Computed values

## RhAsSe [P213]
PBEsol+DMFT results
largest lasting moment of a d shell in the paramagnet: 0.000 μB
largest instantaneous moment of a d shell: 1.176 μB

## MoNi5 [P4/mmm]
PBEsol+DMFT results
largest lasting moment of a d shell in the paramagnet: 0.330 μB
largest instantaneous moment of a d shell: 1.750 μB
mass enhancement of the quasiparticles: 2.024

## cubic BaMoO3, ε_biax = +3.6% in the (001) plane
PBEsol+DMFT results
largest lasting moment of a d shell in the paramagnet: 0.779 μB
largest instantaneous moment of a d shell: 1.853 μB
mass enhancement of the quasiparticles: 1.822

## Pd7Ir [Fm-3m]
PBEsol+DMFT results
largest lasting moment of a d shell in the paramagnet: 0.070 μB
largest instantaneous moment of a d shell: 0.723 μB
mass enhancement of the quasiparticles: 1.099

## TiMo3 [Immm]
PBEsol+DMFT results
largest lasting moment of a d shell in the paramagnet: 0.109 μB
largest instantaneous moment of a d shell: 1.766 μB
mass enhancement of the quasiparticles: 1.118

## TiMn2Ga [Fm-3m], on the lattice of WMn2Ga
PBEsol+DMFT results
largest lasting moment of a d shell in the paramagnet: 1.983 μB
largest instantaneous moment of a d shell: 2.716 μB
mass enhancement of the quasiparticles: 3.920

## TiO [P-62m], ε_biax = -0.8% in the (10-10) plane
PBEsol+DMFT results
largest lasting moment of a d shell in the paramagnet: 0.029 μB
largest instantaneous moment of a d shell: 1.477 μB
mass enhancement of the quasiparticles: 1.209

## HfFeGa5 [P4/mmm]
PBEsol+DMFT results
largest lasting moment of a d shell in the paramagnet: 0.249 μB
largest instantaneous moment of a d shell: 1.698 μB
mass enhancement of the quasiparticles: 1.217

## Cr3Si [Pm-3n], -1.2% biaxial strain in the (001) plane
PBEsol+DMFT results
largest lasting moment of a d shell in the paramagnet: 0.156 μB
largest instantaneous moment of a d shell: 1.910 μB
mass enhancement of the quasiparticles: 1.231

## W5TiAl2 [P-4m2]
PBEsol+DMFT results
largest lasting moment of a d shell in the paramagnet: 0.101 μB
largest instantaneous moment of a d shell: 1.598 μB
mass enhancement of the quasiparticles: 1.035

## SrLaNb2O6 [I-42m]
PBEsol+DMFT results
largest lasting moment of a d shell in the paramagnet: 0.287 μB
largest instantaneous moment of a d shell: 1.556 μB
mass enhancement of the quasiparticles: 1.281

## CaPd2SiAs [Fmm2]
PBEsol+DMFT results
largest lasting moment of a d shell in the paramagnet: 0.022 μB
largest instantaneous moment of a d shell: 0.698 μB
mass enhancement of the quasiparticles: 1.015

## Cu2CrBr6 [R-3], at the lattice parameters of Cu2MoBr6
PBEsol+DMFT results
remark: doubtful: differences from other cells or methods may come from unequal k-meshes, smearings or other settings
largest lasting moment of a d shell in the paramagnet: 2.340 μB
largest instantaneous moment of a d shell: 2.651 μB

## CoGaSn [F-43m]
PBEsol+DMFT results
largest lasting moment of a d shell in the paramagnet: 0.148 μB
largest instantaneous moment of a d shell: 1.340 μB
mass enhancement of the quasiparticles: 1.292

## YTiAl4 [F-43m]
PBEsol+DMFT results
largest lasting moment of a d shell in the paramagnet: 0.290 μB
largest instantaneous moment of a d shell: 1.680 μB
mass enhancement of the quasiparticles: 1.195

## PdTe [R-3m]
PBEsol+DMFT results
largest lasting moment of a d shell in the paramagnet: 0.011 μB
largest instantaneous moment of a d shell: 0.756 μB
mass enhancement of the quasiparticles: 1.022

## AlCoRuNi [Pmmm]
PBEsol+DMFT results
largest lasting moment of a d shell in the paramagnet: 1.454 μB
largest instantaneous moment of a d shell: 1.836 μB
mass enhancement of the quasiparticles: 3.594

## BaMn2Sb2O [P4/mmm], on the lattice of BaMn2As2O
PBEsol+DMFT results
largest lasting moment of a d shell in the paramagnet: 3.418 μB
largest instantaneous moment of a d shell: 3.611 μB

## CrSiTe3 [R-3], +2.4% [1-100] uniaxial strain, lateral dimensions fixed
PBEsol+DMFT results
largest lasting moment of a d shell in the paramagnet: 3.477 μB
largest instantaneous moment of a d shell: 3.669 μB

## MgY2Rh2 [Immm], at 1.5 GPa
PBEsol+DMFT results
largest lasting moment of a d shell in the paramagnet: 0.031 μB
largest instantaneous moment of a d shell: 1.124 μB
mass enhancement of the quasiparticles: 1.032

## TiAu2 [I4/mmm], -1.2% biaxial strain in the (100) plane
PBEsol+DMFT results
largest lasting moment of a d shell in the paramagnet: 0.406 μB
largest instantaneous moment of a d shell: 1.685 μB
mass enhancement of the quasiparticles: 1.481

## PtNiGeSi [Pmn21]
PBEsol+DMFT results
largest lasting moment of a d shell in the paramagnet: 0.044 μB
largest instantaneous moment of a d shell: 0.986 μB
mass enhancement of the quasiparticles: 1.114

## PtPd2 [P-3m1], ε_biax = +1% in the (0001) plane
PBEsol+DMFT results
largest lasting moment of a d shell in the paramagnet: 0.099 μB
largest instantaneous moment of a d shell: 0.728 μB
mass enhancement of the quasiparticles: 1.118

## TaRuCu2 [I4/mmm]
PBEsol+DMFT results
largest lasting moment of a d shell in the paramagnet: 0.000 μB
largest instantaneous moment of a d shell: 1.449 μB
mass enhancement of the quasiparticles: 1.026

## YFe2Zn [R3m]
PBEsol+DMFT results
largest lasting moment of a d shell in the paramagnet: 0.960 μB
largest instantaneous moment of a d shell: 1.962 μB
mass enhancement of the quasiparticles: 2.184

## D019 WCo3, ε_biax = -3% in the (0001) plane
PBEsol+DMFT results
largest lasting moment of a d shell in the paramagnet: 0.209 μB
largest instantaneous moment of a d shell: 1.442 μB
mass enhancement of the quasiparticles: 1.482

## TaNiAl [Imma]
PBEsol+DMFT results
largest lasting moment of a d shell in the paramagnet: 0.087 μB
largest instantaneous moment of a d shell: 1.039 μB
mass enhancement of the quasiparticles: 1.133

## Ru3CoNi2 [Pmmm], at the lattice parameters of Fe3CoNi2
PBEsol+DMFT results
largest lasting moment of a d shell in the paramagnet: 0.391 μB
largest instantaneous moment of a d shell: 1.542 μB
mass enhancement of the quasiparticles: 1.401

## FeCo2Ga [Fm-3m]
PBEsol+DMFT results
largest lasting moment of a d shell in the paramagnet: 2.603 μB
largest instantaneous moment of a d shell: 2.803 μB

## BaSrCuO2Se [I4/mmm]
PBEsol+DMFT results
largest lasting moment of a d shell in the paramagnet: 0.018 μB
largest instantaneous moment of a d shell: 0.337 μB
mass enhancement of the quasiparticles: 1.002

## L12 FePd3
PBEsol+DMFT results
largest lasting moment of a d shell in the paramagnet: 3.014 μB
largest instantaneous moment of a d shell: 3.119 μB

## Ca2VO3 [Immm], uniaxially strained by -1.6% along [010]
PBEsol+DMFT results
largest lasting moment of a d shell in the paramagnet: 2.926 μB
largest instantaneous moment of a d shell: 2.999 μB